HSE06 (relaxed in HSE06) gives interstitial hydrogen in low-density amorphous InGaZnO4 (4.75 g/cm³) (168-atom cell, configuration 8) (remark: a learned potential made the glass; the activation energy is too high, to judge by measurements) a long-range migration barrier from the deepest site (charge +1) of 1.88 eV.